Calculated properties

| crystal | system | functional | remark | result |
|---|---|---|---|---|
| NF3 adsorbed on Ru(0001), with a full layer of H in fcc hollows | coverage 0.99 per nm², intact | r2SCAN+rVV10 | - | Bader charge on the adsorbate (net, positive for electron loss) -0.02 e; work function change upon adsorption -0.13 eV |
| CH3NC* on Mo(111) | - | rev-vdW-DF2 | - | Bader charge on the adsorbate (net) -1.32 e; adsorbate-induced work function change, one adsorbate per 1.2 nm² -0.27 eV; highest harmonic vibrational frequency of the adsorbate 3019 cm-1 |
| atomic F adsorbed on α-cristobalite SiO2(101) with 4.9 NH2 per nm² | coverage 0.61 per nm² | r2SCAN+rVV10 | the surface is metastable, as it has a lower form; at best metastable, as a reacted form is lower in r2SCAN+rVV10 | Bader charge on the adsorbate (net, positive for electron loss) -0.87 e; vacuum level shift upon adsorption 0.06 eV; absolute value of the Hirshfeld magnetic moment on the adsorbate 0.01 μB |